First-principles data

1. clean (110) surface of molybdenum, surface Mo atom (bonded to 10 Mo, and to O and C of the adsorbate; 0.1 Å above the adsorbate-free surface's top heavy atom; one of 3 alike) beside reacted tricarbonyl(2,3-dimethylbutadiene)ruthenium (split into C8H10O2Ru (on Mo) and CO (on Mo)), coverage 0.89 × 10¹⁴ cm⁻²: PBEsol ΔSCF on r²SCAN+rVV10 geometries (remark: its lab check passed, but had no case like this; other products may be lower) EB(Mo 3d5/2) (EF = 0, calibrated to one experimental line) 227.99 eV, XPS chemical shift of Mo 3d5/2 from the substrate component 0.09 eV